| formula | symmetry | theory | mean electron effective mass [m_e] |
|---|---|---|---|
| InSc2AlN4 | No. 119 | DFT-LDA | 0.47 |